Calculations on chalcopyrite CdSiAs2 (space group I-42d) with GGA-PBEsol (remark: doubtful: the k-mesh, or the interpolation on it, may be too coarse) yield a mean high-frequency relative permittivity of 14.18. In the lab, it shows an electronic permittivity of 11.6 (in the basal plane). With WC, we obtain for YLuAsBi (space group R3m) a computed bandgap of 0.00 eV. With DFT-LDA, we obtain for K<sub>2</sub>PbClF<sub>6</sub> (space group Fm-3m) (remark: doubtful: it includes the strain energy of another functional's geometry) a ΔH<sub>f</sub> of -2.03 eV per atom. Calculations on MnFePd3Ni3 (space group P4mm) (-1.5% biaxial strain in the (001) plane, other dimensions held) with GGA-PBE yield a D(E) averaged from about 0.2 eV below to about 0.2 eV above E<sub>F</sub> of 0.670 states/eV per atom, a near-E<sub>F</sub> spin polarization of -34.59 % and a maximum local spin moment of 3.617 Bohr magnetons.